{"formula": "Ge1 Se1", "case": "2D slab", "xc": "GGA-PBEsol", "ionization energy [eV]": 4.3}
{"formula": "Cu2 S4 W1", "case": "2D slab, +1% biaxial strain in its plane", "xc": "GGA-PBEsol", "ionization energy [eV]": 5.7}
{"formula": "GeSSe", "case": "sheet", "xc": "GGA-PBE", "ionization energy [eV]": 5.8}
{"formula": "ZnSnI4", "case": "sheet", "xc": "GGA-PBE", "ionization energy [eV]": 5.6}
{"formula": "HfZrS4", "case": "sheet", "xc": "GGA-PBEsol", "ionization energy [eV]": 6.3}
{"formula": "S1 Se3 W2", "case": "2D slab", "xc": "LDA", "remark": "doubtful", "ionization energy [eV]": 5.7}
{"formula": "In1 Te1", "case": "2D slab, on the lattice of InSe", "xc": "PBE+D4", "ionization energy [eV]": 4.9}
{"formula": "F6 Sn1 Zr1", "case": "2D slab", "xc": "HSE06@PBE", "ionization energy [eV]": 7.8}
{"formula": "Mo1 S2", "case": "2D slab, -0.5% uniaxial strain along a shortest lattice vector", "xc": "LDA", "ionization energy [eV]": 6.0}
{"formula": "GaNbS2Se2", "case": "sheet", "xc": "HSE06@PBE", "remark": "doubtful", "ionization energy [eV]": 5.8}
{"formula": "Hg1 P1 S2 Se1", "case": "2D slab, on the lattice of HgSbSeS2", "xc": "GGA-PBEsol", "ionization energy [eV]": 6.1}
{"formula": "In1 Se1", "case": "2D slab", "xc": "LDA", "ionization energy [eV]": 6.2}